Computed values

Within detailed balance with unit sticking on optB88-vdW//rev-vdW-DF2, HCN on Si-terminated tetragonal WSi₂(112) (remark: the same calculation in rev-vdW-DF2 missed its lab check on binding energies; the surface itself rearranges) is found to have a log10 of the desorption rate constant in s⁻¹ at 200 °C of 1.8, a log10 of the desorption rate constant in s⁻¹ at 300 °C of 4.5 and a log10 of the desorption rate constant in s⁻¹ at 400 °C of 6.4.

Within detailed balance with unit sticking on rev-vdW-DF2, adsorbed SiCl₃I on Si-terminated NbSi₂(10-12) (remark: this method missed its lab check on binding energies) is found to have a log10 of the desorption rate constant in s⁻¹ at 200 °C of 11.2, a log10 of the desorption rate constant in s⁻¹ at 300 °C of 12.0 and a log10 of the desorption rate constant in s⁻¹ at 400 °C of 12.6.

Al(CH₃CH(CH₂)CH₃)2Br/Al₃Ta(110) (Al-terminated) was studied in detailed balance with unit sticking on rev-vdW-DF2 (remark: this method missed its lab check on binding energies; some starts fell apart, so it may be short-lived), where its log10 of the desorption rate constant in s⁻¹ at 200 °C equals 1.1, its log10 of the desorption rate constant in s⁻¹ at 300 °C equals 4.2 and its log10 of the desorption rate constant in s⁻¹ at 400 °C equals 6.4.

SiI3N(C(CH3)(NCH3))(CH3) adsorbed on Ru/Si-terminated CsCl-type RuSi(110) was studied in detailed balance with unit sticking on rev-vdW-DF2 (remark: this method missed its lab check on binding energies; a lower, chelated state may have been missed), where its log10 of the desorption rate constant in s⁻¹ at 200 °C equals 8.7, its log10 of the desorption rate constant in s⁻¹ at 300 °C equals 10.7 and its log10 of the desorption rate constant in s⁻¹ at 400 °C equals 12.0.

NO* on Ru(10-15) was studied in detailed balance with unit sticking on optB88-vdW//rev-vdW-DF2 (remark: the same calculation in rev-vdW-DF2 missed its lab check on binding energies), where its log10 of the desorption rate constant in s⁻¹ at 200 °C equals -15.7, its log10 of the desorption rate constant in s⁻¹ at 300 °C equals -10.0 and its log10 of the desorption rate constant in s⁻¹ at 400 °C equals -6.0.

Within detailed balance with unit sticking on rev-vdW-DF2, SiH₂F₂ on (110)-oriented tetragonal MoSi₂ with a mixed Mo/Si terminating layer (remark: this method missed its lab check on binding energies) is found to have a log10 of the desorption rate constant in s⁻¹ at 200 °C of 3.1, a log10 of the desorption rate constant in s⁻¹ at 300 °C of 5.4 and a log10 of the desorption rate constant in s⁻¹ at 400 °C of 7.0.

BHF₂* on W(110) was studied in detailed balance with unit sticking on RPBE//rev-vdW-DF2 (remark: the same calculation in rev-vdW-DF2 missed its lab check on binding energies), where its log10 of the desorption rate constant in s⁻¹ at 200 °C equals 10.8, its log10 of the desorption rate constant in s⁻¹ at 300 °C equals 11.8 and its log10 of the desorption rate constant in s⁻¹ at 400 °C equals 12.5.

Within detailed balance with unit sticking on r2SCAN+rVV10//rev-vdW-DF2, CH3OH adsorbed on Al-terminated θ-CuAl2(001) (remark: the same calculation in rev-vdW-DF2 missed its lab check on binding energies) is found to have a log10 of the desorption rate constant in s⁻¹ at 200 °C of 7.3, a log10 of the desorption rate constant in s⁻¹ at 300 °C of 8.8 and a log10 of the desorption rate constant in s⁻¹ at 400 °C of 9.8.

Within detailed balance with unit sticking on optB88-vdW//rev-vdW-DF2, surface-bound Al(CH₃CH(CH₂)CH₃)Cl₂ on IrAl (110), Al/Ir-terminated (remark: the same calculation in rev-vdW-DF2 missed its lab check on binding energies) is found to have a log10 of the desorption rate constant in s⁻¹ at 200 °C of -4.7, a log10 of the desorption rate constant in s⁻¹ at 300 °C of -0.7 and a log10 of the desorption rate constant in s⁻¹ at 400 °C of 2.0.

Within detailed balance with unit sticking on r2SCAN+rVV10//rev-vdW-DF2, cyclo[C(CH2CH3)(SiCl3)CHCHCHCH] adsorbed on Ni-terminated δ-Ni2Si(100) (axes b < a < c) (remark: the same calculation in rev-vdW-DF2 missed its lab check on binding energies) is found to have a log10 of the desorption rate constant in s⁻¹ at 200 °C of -4.5, a log10 of the desorption rate constant in s⁻¹ at 300 °C of -0.4 and a log10 of the desorption rate constant in s⁻¹ at 400 °C of 2.5.

adsorbed AlH₂Cl on Al-terminated Al₃Ti(110) was studied in detailed balance with unit sticking on rev-vdW-DF2 (remark: this method missed its lab check on binding energies), where its log10 of the desorption rate constant in s⁻¹ at 200 °C equals -2.4, its log10 of the desorption rate constant in s⁻¹ at 300 °C equals 0.9 and its log10 of the desorption rate constant in s⁻¹ at 400 °C equals 3.3.

Within detailed balance with unit sticking on r2SCAN+rVV10//rev-vdW-DF2, AlHF2 adsorbed on Al/Rh-terminated RhAl(110) (remark: the same calculation in rev-vdW-DF2 missed its lab check on binding energies) is found to have a log10 of the desorption rate constant in s⁻¹ at 200 °C of -14.7, a log10 of the desorption rate constant in s⁻¹ at 300 °C of -9.2 and a log10 of the desorption rate constant in s⁻¹ at 400 °C of -5.4.

the Si-terminated C49-TiSi₂(021) slab (cell edges a < c < b) with adsorbed CH₃C(CH₃)O was studied in detailed balance with unit sticking on r2SCAN+rVV10//rev-vdW-DF2 (remark: the same calculation in rev-vdW-DF2 missed its lab check on binding energies; the surface itself rearranges), where its log10 of the desorption rate constant in s⁻¹ at 200 °C equals 2.7, its log10 of the desorption rate constant in s⁻¹ at 300 °C equals 5.5 and its log10 of the desorption rate constant in s⁻¹ at 400 °C equals 7.4.

Within detailed balance with unit sticking on r2SCAN+rVV10//rev-vdW-DF2, Ir(EtCp)(cod) adsorbed on Ir(111) (cod: 1,5-cyclooctadiene) (remark: the same calculation in rev-vdW-DF2 missed its lab check on binding energies) is found to have a log10 of the desorption rate constant in s⁻¹ at 200 °C of 1.1, a log10 of the desorption rate constant in s⁻¹ at 300 °C of 4.0 and a log10 of the desorption rate constant in s⁻¹ at 400 °C of 6.0.

the adsorbed CH₃C(CH₂)CH₃ species on the N-terminated (10-11) facet of ε-phase TaN was studied in detailed balance with unit sticking on r2SCAN+rVV10//rev-vdW-DF2 (remark: the same calculation in rev-vdW-DF2 missed its lab check on binding energies), where its log10 of the desorption rate constant in s⁻¹ at 200 °C equals -5.2, its log10 of the desorption rate constant in s⁻¹ at 300 °C equals -1.2 and its log10 of the desorption rate constant in s⁻¹ at 400 °C equals 1.7.

SiH₃I bound to the Si-terminated (210) face of TiSi (unit cell with b < c < a) was studied in detailed balance with unit sticking on RPBE//rev-vdW-DF2 (remark: the same calculation in rev-vdW-DF2 missed its lab check on binding energies), where its log10 of the desorption rate constant in s⁻¹ at 200 °C equals 9.2, its log10 of the desorption rate constant in s⁻¹ at 300 °C equals 10.5 and its log10 of the desorption rate constant in s⁻¹ at 400 °C equals 11.4.

Within detailed balance with unit sticking on optB88-vdW//rev-vdW-DF2, adsorbed cyclo-CH₂CH₂CH₂CHCH on the (0001) surface of cobalt (remark: the same calculation in rev-vdW-DF2 missed its lab check on binding energies) is found to have a log10 of the desorption rate constant in s⁻¹ at 200 °C of 6.5, a log10 of the desorption rate constant in s⁻¹ at 300 °C of 8.4 and a log10 of the desorption rate constant in s⁻¹ at 400 °C of 9.7.

Within detailed balance with unit sticking on r2SCAN+rVV10//rev-vdW-DF2, N₂* on Ni(111) (remark: the same calculation in rev-vdW-DF2 missed its lab check on binding energies) is found to have a log10 of the desorption rate constant in s⁻¹ at 200 °C of 9.5, a log10 of the desorption rate constant in s⁻¹ at 300 °C of 10.4 and a log10 of the desorption rate constant in s⁻¹ at 400 °C of 11.0.

HF* on Mo(321) was studied in detailed balance with unit sticking on r2SCAN+rVV10//rev-vdW-DF2 (remark: the same calculation in rev-vdW-DF2 missed its lab check on binding energies), where its log10 of the desorption rate constant in s⁻¹ at 200 °C equals 7.6, its log10 of the desorption rate constant in s⁻¹ at 300 °C equals 8.8 and its log10 of the desorption rate constant in s⁻¹ at 400 °C equals 9.6.

Within detailed balance with unit sticking on RPBE//rev-vdW-DF2, PH3 adsorbed on Ni/Si-terminated NiSi(010) (axes b < a < c) (remark: the same calculation in rev-vdW-DF2 missed its lab check on binding energies) is found to have a log10 of the desorption rate constant in s⁻¹ at 200 °C of 11.2, a log10 of the desorption rate constant in s⁻¹ at 300 °C of 12.0 and a log10 of the desorption rate constant in s⁻¹ at 400 °C of 12.4.

CH₃CHCH₂* on Rh(211) was studied in detailed balance with unit sticking on RPBE//rev-vdW-DF2 (remark: the same calculation in rev-vdW-DF2 missed its lab check on binding energies), where its log10 of the desorption rate constant in s⁻¹ at 200 °C equals 9.4, its log10 of the desorption rate constant in s⁻¹ at 300 °C equals 10.7 and its log10 of the desorption rate constant in s⁻¹ at 400 °C equals 11.6.

Within detailed balance with unit sticking on RPBE//rev-vdW-DF2, atomic I adsorbed on Si-terminated NiSi2(111) (remark: the same calculation in rev-vdW-DF2 missed its lab check on binding energies) is found to have a log10 of the desorption rate constant in s⁻¹ at 200 °C of -7.6, a log10 of the desorption rate constant in s⁻¹ at 300 °C of -3.9 and a log10 of the desorption rate constant in s⁻¹ at 400 °C of -1.3.

Within detailed balance with unit sticking on rev-vdW-DF2, cyclo[CH2CH2CH2CH2CH2] adsorbed on Co/Si-terminated CoSi(100) (remark: this method missed its lab check on binding energies) is found to have a log10 of the desorption rate constant in s⁻¹ at 200 °C of 9.7, a log10 of the desorption rate constant in s⁻¹ at 300 °C of 10.7 and a log10 of the desorption rate constant in s⁻¹ at 400 °C of 11.5.

HMe-amd adsorbed on Si-terminated CoSi2(111) (HMe-amd: N,N'-dimethylacetamidine) was studied in detailed balance with unit sticking on optB88-vdW//rev-vdW-DF2 (remark: the same calculation in rev-vdW-DF2 missed its lab check on binding energies), where its log10 of the desorption rate constant in s⁻¹ at 200 °C equals 2.2, its log10 of the desorption rate constant in s⁻¹ at 300 °C equals 4.9 and its log10 of the desorption rate constant in s⁻¹ at 400 °C equals 6.8.